Calculated properties

- WMoTe4, ultrathin sheet: HSE06@PBE electron affinity (EA) 3.3 eV
- CdZnCl4, ultrathin sheet: DFT (PBE) electron affinity (EA) 3.9 eV
- GeSnO2, sheet: DFT (PBEsol) electron affinity (EA) 2.5 eV
- Sb2S3, ultrathin sheet: HSE06@PBE electron affinity (EA) 3.9 eV
- ZnHgBr4, ultrathin sheet, +1.2% biaxial strain in its plane: DFT (PBE) electron affinity (EA) 4.9 eV
- Mo2SSe3, ultrathin sheet: DFT (PBEsol) (remark: doubtful) electron affinity (EA) 4.1 eV
- InTe, ultrathin sheet, +1% biaxial strain in its plane: DFT (PBE) electron affinity (EA) 4.2 eV
- Sc2BiSbSe4Te2, ultrathin sheet: WC (remark: doubtful) electron affinity (EA) 3.1 eV
- Sc2Ge2Se5, ultrathin sheet, +2% biaxial strain in its plane: DFT (PBE) electron affinity (EA) 5.1 eV
- NbMo2ReS8, ultrathin sheet, +3% biaxial strain in its plane: RPBE electron affinity (EA) 4.7 eV
- HfSSe, ultrathin sheet: MS2 electron affinity (EA) 5.0 eV
- GeSSe, ultrathin sheet: DFT (PBE) (remark: doubtful) electron affinity (EA) 5.9 eV
- In3GaS4, ultrathin sheet, +1% biaxial strain in its plane: DFT (PBEsol) (remark: doubtful) electron affinity (EA) 4.6 eV
- WSe2, sheet, -0.5% biaxial strain in its plane: HSE03 electron affinity (EA) 3.5 eV
- AsI3, ultrathin sheet: HSE06@PBE electron affinity (EA) 3.6 eV
- GaTe, ultrathin sheet, on the lattice of GaSe: PBE+D4 electron affinity (EA) 3.6 eV
- WSTe, sheet: DFT (PBE) (remark: doubtful) electron affinity (EA) 3.1 eV
- WS2, ultrathin sheet: HSE06+SOC electron affinity (EA) 3.7 eV
- SnGeRhVTe6, ultrathin sheet: DFT (PBE) (remark: doubtful) electron affinity (EA) 4.8 eV
- SnGeF8, sheet, on the lattice of TiSnF8: DFT (PBE) (remark: doubtful) electron affinity (EA) 6.7 eV
- TiBr2, ultrathin sheet, -1.2% uniaxial strain along a shortest lattice vector: r2SCAN meta-GGA electron affinity (EA) 4.2 eV
- MoS3, ultrathin sheet: DFT (PBEsol) electron affinity (EA) 5.6 eV
- WMoS4, ultrathin sheet, +0.5% biaxial strain in its plane: HSE06@PBE electron affinity (EA) 3.8 eV
- Sb2Te3, ultrathin sheet, +1.6% uniaxial strain along a shortest lattice vector: HSE06@PBE electron affinity (EA) 4.3 eV